First-principles data

Compound  Case  Functional  Remark  Interlayer spacing (between the h-BN and the upper Al3Sc) [Å]  Shortest B-Al distance (between the h-BN and the upper Al3Sc) [Å]  Shortest B-Sc distance (between the h-BN and the upper Al3Sc) [Å]  Shortest N-Al distance (between the h-BN and the upper Al3Sc) [Å]  Shortest N-Sc distance (between the h-BN and the upper Al3Sc) [Å]
L12 Al3Sc(111) / one sheet of h-BN / L12 Al3Sc(111) junction  listed from the bottom up, matched at 3:16:3 surface cells, each crystal's close-packed rows turned from the last one's by 30° then 30°, the two leads aligned, taking the sheet's zigzag rows  r²SCAN+rVV10  an idealized interface  3.66  3.60  3.86  3.65  3.61